At the DFT-r2SCAN level, Sc4Ti4N7 in R3m shows a shear modulus μ of 163 GPa and a Young's modulus of elasticity of 394 GPa.

At the DFT-HSE06 level, Ca3NaSiS3 in Pban shows a calculated minimum direct energy gap of 1.80 eV.

At the DFT-r2SCAN level, CaLu2ZrSeS5 in Cm shows a crystallographic density Dx of 4.72 g cm⁻³, a formation energy with respect to competing phases of 3 meV/atom and an E_coh of 5.54 eV/atom.

At the DFT-r2SCAN level, Sn4In3Pt3 in Im-3m shows a magnetic moment per atom of 0.0 μB per atom.

Experiment gives LaAlO3 (R-3c) a band gap of 5.6 eV (perovskite). According to evGW0, rhombohedral lanthanum aluminate has a calculated band gap of 6.4 eV.

According to r2SCAN+rVV10, K2MgF4 in I4/mmm has a magnetic moment per atom of 0.0 μB per atom.

At the DFT-r2SCAN level, CuAlTe2 in Pna21 shows a shear modulus μ of 27 GPa and a Young's modulus of elasticity of 69 GPa.

According to evGW0 from r2SCAN, YScS3 in Pnma has a minimum vertical QP gap in eigenvalue-only self-consistent GW with fixed W (evGW0) of 3.74 eV.

According to r2SCAN+U, WFe2ZnSr6O14 in C2 has a volume of 13 A^3/atom.

According to DFT-r2SCAN, a (001)-oriented TaIn2La3Sr2O12 surface in P-1 has a γ_surf of 0.9 J m⁻².

At the r2SCAN+rVV10 level, RhHg2 in P4/mmm shows a shear modulus μ of 46 GPa and a Young's modulus of elasticity of 123 GPa.

According to r2SCAN+rVV10, Co2MoHfSi2 in P21/m has a crystallographic density Dx of 9.43 g cm⁻³, a formation energy with respect to competing phases of -5 meV/atom, an E_coh of 6.02 eV/atom and a total DOS at the Fermi energy of 0.47 per eV per atom.

At the DFT-r2SCAN level, Ag2SnSe3 in Cc shows a bulk modulus B0 of 30 GPa.

At the DFT-r2SCAN level, Mo3W2Si3 in I4/m shows a shear modulus μ of 134 GPa and a Young's modulus of elasticity of 345 GPa.

According to r2SCAN+rVV10, Be3ZnCd4S8 in Pc has a formation energy with respect to competing phases of 26 meV/atom.

According to DFT-r2SCAN, Al4Ag in R-3m has a bulk modulus B0 of 98 GPa.

According to DFT-r2SCAN, Cu6LiO8 in P-1 (remark: the magnetic order is undecided) has a magnetic moment per atom of 0.1 μB per atom.

At the PBE0 level, BeSi4O9 in Ccc2 shows a calculated minimum direct energy gap of 8.53 eV, a crystallographic density Dx of 2.49 g cm⁻³ and a formation energy with respect to competing phases of 36 meV/atom.

At the DFT-r2SCAN level, Be3Pd4P in I4/mmm shows a magnetic moment per atom of 0.0 μB per atom.

According to DFT-r2SCAN, Cu2WMoO8 in P-1 has a maximum on-site magnetic moment of 0.67 Bohr magnetons, a μ_0M_s of 0.00 T and a magnetic energy difference ΔE = E_other − EFM (lowest-energy other order) of -18 meV per magnetic atom.

At the the study of adsorption in HSE06+D4 (starting from r2SCAN's structures) level, a (0001)-oriented Sn2Pt9Ta surface in P-3m1 shows a H adsorption energy (HSE06+D4) of -0.47 eV, a S adsorption energy (HSE06+D4) of -1.23 eV and a HSE06-D4 adsorption energy of H relative to that of S of 0.75 eV.

At the r2SCAN+rVV10 level, Bi18GdSb5Se36 in Pm shows a formation energy from the elements of -0.5 eV/atom.

At the DFT-r2SCAN level, a (010)-oriented GaZn2Mg9Se12 surface in Cm shows a γ_surf of 0.5 J m⁻².

According to r2SCAN+rVV10, Al16Zn8MnW6V in Pm has a formation energy from the elements of -0.2 eV/atom.

According to DFT-r2SCAN, the (011) surface of Ag2SiO3 in P212121 has an IP of 5.5 eV.

At the DFT-r2SCAN level, Zn8I2O15 in P-31m shows a calculated band gap of 0.8 eV.

At the r2SCAN+U ΔSCF level, Ba5(BO3)3Br in C2221 (site: Ba4) shows a Stokes shift ΔS for Ce³⁺ ions of 0.49 eV.

According to r2SCAN, for its lowest face, SnInNb2Ti2B6 in P3m1 has a γs of 0.62 J m⁻² and an electron work function of 4.50 eV.

At the DFT-r2SCAN level, Ga9Ag2Ca3 in Immm shows a bulk modulus B0 of 66 GPa.

According to DFT-r2SCAN, Ti2CuGa5 in P4/mmm has a formation energy from the elements of -0.4 eV/atom.

In the lab, Nb3Sb (Pm-3n) shows a density of 9.126 g/cm³ (β-W). At the DFT-r2SCAN level, A15 Nb3Sb shows a crystallographic density Dx of 9.03 g cm⁻³, a formation energy with respect to competing phases of -140 meV/atom, an E_coh of 5.82 eV/atom and a total DOS at the Fermi energy of 0.33 per eV per atom.

According to DFT-r2SCAN, Sc2SrAsS2 in P-3m1 has a formation energy from the elements of -2.0 eV/atom.